Simulation summary

When a surface Ru atom (bonded to 9 Ru, and to Si of the adsorbate; level with the adsorbate-free surface's top heavy atom) beside reacted SiMe2Cl2 (split into C2H6ClSi (on Ru) and Cl (on Ru)) on bare Ru(0001) surface (coverage 0.99 per nm²) is calculated with PBEsol ΔSCF on r²SCAN+rVV10 geometries (remark: its lab check passed, but had no case like this; other products may be lower), the Ru 3d5/2 XPS peak position on a Fermi-referenced binding-energy scale calibrated with one measured line is 279.61 eV and the Ru 3d5/2 binding energy shift relative to the substrate peak is -0.38 eV.
When a surface Ru atom (bonded to H, 6 Al and 4 Ru, and to C of the adsorbate; 0.1 Å above the adsorbate-free surface's top heavy atom; one of 2 alike) beside reacted Ru(EtCp)2 (split into C14H17Ru (on Al and Ru) and H (on Ru)) on clean RuAl(110) surface (coverage 1.00 per nm²) is calculated with PBEsol ΔSCF on r²SCAN+rVV10 geometries (remark: its lab check passed, but had no case like this; its calibration, in a metal, may not carry over; other products may be lower), the Ru 3d5/2 XPS peak position on a Fermi-referenced binding-energy scale calibrated with one measured line is 278.88 eV.